DFT results

compound  symmetry  case  theory  remark  result
tetragonal Li4UO5  I4/m, #87  (110) surface, t_film = 9.5 Å  TASK  -  ionization potential 5.42 eV
tetragonal Pt12AuSb3  P4/mmm, #123  neutral native Sb interstitial (Sb_i), 32-atom supercell, elemental reference states  OFR2  doubtful: it includes the strain energy of another functional's geometry  defect formation energy 6.29 eV